First-principles data

* the reaction SiH2F* → SiH2* + F* on Mo(111): optB88-vdW//rev-vdW-DF2 (remark: the same calculation in rev-vdW-DF2 missed its lab check) activation barrier relative to the adsorbed reactant 0.41 eV